We ran r2SCAN on the (111) surface of Ca7Cu16MoS16 (space group C2/m) and found that its surface energy is 0.37 J/m^2.
We ran r2SCAN on a (001) slab of Zn$_{15}$PtO$_{16}$ (space group Cm) and found that its surface energy is 0.97 J/m^2.